Calculated properties

r2SCAN+rVV10 predicts that the reaction N-H* + Ti(OMe)4 → N-Ti(OMe)3* + MeOH (first ligand exchange) on β-Si₃N₄(0001) with respective NH₂ and NH surface densities of 6.0 and 6.0 nm⁻² (in-plane supercell area of 1.50 nm²) (remark: charges from the smooth valence density) has a q_Bader(reacting H) at the TS of 0.56 e, a q_Bader(reacting Ti) at the TS of 2.24 e and a q_Bader(reacting O) at the TS of -1.22 e. PBEsol ΔSCF on HSE06 geometries predicts that a C atom (bonded to 1 O at 1.47 Å and 3 Si at 1.93 to 1.98 Å; 2.5 Å from the defect's centre; 0.6 Å into the 4H-SiC from the interface at the C face (000-1) of 4H-SiC) at interstitial H (charge +1; 2.3 Å into the 4H-SiC from the interface at the C face (000-1) of 4H-SiC) in a stack of N-incorporated SiO₂ on the polar surfaces of 4H-SiC (remark: atoms' shifts narrowly missed their lab check; one small model of the interface) has a ΔE_B^final(C 1s), screening term only, vs. the same atom without the defect of -0.02 eV. DD-r2SCAN gives a substitutional selenium impurity next to chlorine in an interstitial position (Se_Si–Clᵢ) in diamond cubic Si (net spin moment: 0 μB for charge +1, 1 μB for charge 0) (remark: it has rearranged away from the named sites; such values missed their lab check) a photoluminescence linewidth at 0 K for recombination of a conduction-band electron with the defect in charge state +1 of 0.05 eV and a full width at half maximum of the emission band at 0 K for hole capture at charge 0 of 0.06 eV. DD-r2SCAN gives tantalum in an interstitial position (Taᵢ) in zinc blende GaAs [F4̄3m] (lowest-energy configuration for each charge state) an algebraically smallest eigenvalue of P_ij, the elastic dipole tensor, in the 0 charge state (positive if the crystal expands) of 4.7 eV, a middle principal value of the elastic dipole tensor P_ij at q = 0 (positive = expands the crystal) of 4.7 eV and an elastic dipole tensor, max. principal value (q = 0, > 0 for expansion) of 9.2 eV. PBEsol on r2SCAN+rVV10 geometries gives a shorted FeCAP made of (001)-oriented Pca21 Hf₀.₅Zr₀.₅O₂ and W(110) electrodes (8 cation monolayers, chemically ordered alloy, epitaxially strained bcc W, ideal abrupt monodomain, nonpolar reference cubic fluorite, Pt substituted for the electrode metal in the plane next to the film at the top interface) (remark: not checked against measurements; an electrode reconstructed; such voltages were far off in lab checks, mostly with the wrong sign) a V_built-in (top-electrode minus bottom-electrode electron barrier, zero electric displacement) of 0.67 V. r²SCAN predicts that an O atom (bonded to 2 In and 2 Zn; 3.43 Å from the defect) at interstitial H (charge -1; as a hydroxyl; nearest metals Zn at 2.4 Å, In at 2.5 Å, Zn at 2.8 Å, Zn at 2.8 Å and Zn at 2.9 Å) in amorphous In-Zn oxide (In:Zn = 2:1) (remark: not checked against measurements; a learned potential made the glass; it may ionize in a larger cell; metals trap two of the electrons, and in HSE06 such forms are almost never as stable as charge +1; includes a lasting rearrangement of the glass; without the cell's charged background, about 0.2 eV higher per unit of positive charge; with the core hole its sign may differ) has an initial-state O 1s core-level binding energy shift relative to the O average in the defect-free film of 0.04 eV and an initial-state ΔBE(O 1s) vs. the same atom without the defect of -0.42 eV. HSE06 + transition-state theory with a kT/h prefactor gives near-interface Si dangling bond (back bonds: 2 Si, 1 O) in SiO₂ on Si(001) (1.2 Å into the Si from interface 1, total charge 0, reaction: Si-H → bare Si + H on a nearby anion) (remark: one path at one site in one model; this method missed its lab check) a log10(k_f/s⁻¹) with zero-point energy correction at 125 °C of -24.9 and a log10(k_f/s⁻¹) with zero-point energy correction at 400 °C of -9.2. r2SCAN on HSE06 geometries gives Zr on La's site next to a vacancy of O in hexagonal La2O3 [P-3m1] (charge -2, spin 3/2, on the O site with 4 La at a mean 2.39 Å, about C3v symmetry, nucleus: La with 7 O at 2.39 to 2.79 Å, 3.87 Å from the atom with the most spin, mean of 3 alike) (remark: hardly checked against measurements for such a metal; the orbital term is left out, and may be large; the isotropic part lacks core polarization) an isotropic hyperfine constant a_iso of ¹³⁹La of 0.85 MHz and an anisotropic HF constant b of ¹³⁹La (defined by A∥ = a + 2b) of 0.61 MHz. HISS gives an O vacancy with added S near the interface of HfO2/SiO2 on Si0.75Ge0.25(001) strained to Si (0.1 Å into the amorphous SiO2 from interface 1, the upper (001) face of Si0.75Ge0.25 against SiO2) (remark: one site in one model; shallow levels aren't counted) a stable charge state across the Si₀.₇₅Ge₀.₂₅ band gap of 0.00 e. r2SCAN-D4//ωB97X-D3(BJ) gives Pt(CH₃)₂(CO) + N₂H₄ → Pt(CH₃)₂(NH₂)₂(CO) (gas phase, oxidative addition) (remark: the same calculation in ωB97M-V missed its lab check on activation energies; spin-contaminated) an enthalpy of the singlet transition state relative to the separated reactants at 298 K of 96.5 kJ/mol. r²SCAN gives an excess Au atom dissolved in fluorosilicate glass (SiOF) at 7% F (charge -1 e, most stable site in each amorphous cell, cell-averaged) (remark: the glass is a bond-switching model) an atoms-in-molecules (AIM) charge on Au of -0.60 e and a total spin moment of the cell of 0.0 μ_B. HSE06 gives a substitutional yttrium impurity at the hafnium site next to a vacancy on the oxygen sublattice (YHf–VO) in o-HfO₂ [Pca2₁] (lowest-energy configuration for each charge state) (remark: the supercell may bias an open shell's anisotropy; not checked against measurements) an algebraically smallest eigenvalue of P_ij, the elastic dipole tensor, in the 0 charge state (positive if the crystal expands) of 4.3 eV, a middle principal value of the elastic dipole tensor P_ij at q = 0 (positive = expands the crystal) of 5.0 eV and an elastic dipole tensor, max. principal value (q = 0, > 0 for expansion) of 8.0 eV.